First-principles data

We ran ωB97M-V//ωB97X-D3(BJ) on gaseous LuBr (name: lutetium monobromide) (remark: more diffuse functions might bind the anion more) and found that its Lu-centred 5d character of the orbital holding the additional electron in the structurally relaxed anion is 23 %, its residual weight of the relaxed anion's extra-electron orbital after projecting out the occupied free-atom shells is 77 % and its r.m.s. radius of the attached electron's orbital in the geometry-optimised anion is 3.8 Å.